DFT results

Task: estimate the TASK on r²SCAN+rVV10 geometries result for 2H-MoS2 (P63/mmc) with a substitutional P_S density of 5.8×10²⁰ cm⁻³ (1.56% of the S sublattice) (neutral dopants periodically arranged in the layered bulk, cell fixed to the undoped r2SCAN+rVV10 one, spin-orbit interaction omitted) (remark: not checked against measurements).
Answer: scattering potential of the dopant for valence band holes (product of cell volume and r.m.s. matrix element, wave vector change 0.57 Å⁻¹, 0.48 eV from the band edge) 120 eV Å³

Q: What does TASK on r²SCAN geometries give for GaP (F-43m) with Mg replacing 3.12% of the Ga atoms (7.7×10²⁰ cm⁻³) (neutral dopants in a periodic supercell, undoped r2SCAN lattice parameters, without SOC) (remark: not checked against measurements)?
A: The scattering potential of the dopant for valence band holes (product of cell volume and r.m.s. matrix element, wave vector change 0.58 Å⁻¹, 0.27 eV from the band edge) is 47 eV Å³.